{"compound": "CuZnIn", "space_group": "F4̄3m", "method": "HSE06", "formation energy from the elements [eV atom⁻¹]": 0.01}